First-principles data

formula, symmetry, system, functional, remark, result
Cu2 S2 Te1 Ti1, Imm2, -, mBEEF, -, harmonic mean of the directional hole effective masses 0.582 m₀
GaBAs2, Pmc21, -, HSE06, -, theoretical density 5.370 g/cc; mean nearest-neighbour distance 2.176 angstrom; unit cell dimension a 3.635 angstrom; b lattice parameter 6.449 angstrom; lattice parameter c 6.077 angstrom; average distance from the B site to its 4 nearest neighbors 2.125 angstrom
F6 K1 Rb2 Ru1, Fm-3m, -, r2SCAN+SOC, -, theoretical band gap 0.00 eV
Al4 Co2 Ta1 Ti1, Pmm2, -, PBEsol, -, formation energy from the elements -0.33 eV per atom
Nb5 W4, I4/mmm, -, MACE-MPA-0 (machine-learned potential), -, formation energy from the elements -0.05 eV per atom
K1 Na1 Rb1 Sb1, P6_3mc, -, PBEsol, -, K0 14 GPa
Ba1 O6 Sb2 Sr1, Cm, -, LAK, -, electron band mass 0.32 m₀
Co1 Cu1 Sb3, P6_3mc, -, SCAN+rVV10, doubtful: it includes the strain energy of another functional's geometry, formation energy from the elements 0.08 eV per atom
Ni2 Pd1 Pt2 Ru1, P4/mmm, -, LDA, doubtful: it includes the strain energy of another functional's geometry, formation energy from the elements 0.00 eV per atom
4H-silicon carbide, -, +3.6% [1-100]/[0001] shear strain, HSE06, -, mean nearest-neighbour distance 1.871 angstrom; distance from carbon to the closest atom in its first coordination shell 1.869 angstrom; maximum distance from C to its first-shell neighbors 1.895 angstrom
Br6 C6, P2_1/c, -, r2SCAN+D3(BJ), -, harmonic mean of the directional hole effective masses 2.070 m₀
C10H4Br2N4S4, P21/c, at 3 GPa, LDA, -, theoretical band gap 1.20 eV